DFT results

[hybrid DFT (HSE06)] m-HfO2, Cr_i: distance from the Cr atom to its nearest neighbour, O (charge +4) = 1.79 Å, distance from the Cr atom to its nearest neighbour, O (charge +3) = 1.90 Å, distance from the Cr atom to its nearest neighbour, O (charge +2) = 1.93 Å, distance from the Cr atom to its nearest neighbour, O (charge +1) = 1.97 Å, distance from the Cr atom to its nearest neighbour, O (charge 0) = 2.00 Å, distance from the Cr atom to its nearest neighbour, O (charge -1) = 2.02 Å
[hybrid DFT (HSE06)] ZrO2 in Pca21, interstitial Cr (remark: this charge state isn't settled): distance from the Cr atom to its nearest neighbour, O (charge +6) = 1.67 Å, distance from the Cr atom to its nearest neighbour, O (charge +4) = 1.83 Å, distance from the Cr atom to its nearest neighbour, O (charge +3) = 1.91 Å, distance from the Cr atom to its nearest neighbour, O (charge +2) = 1.94 Å, distance from the Cr atom to its nearest neighbour, O (charge +1) = 1.95 Å, distance from the Cr atom to its nearest neighbour, O (charge 0) = 1.94 Å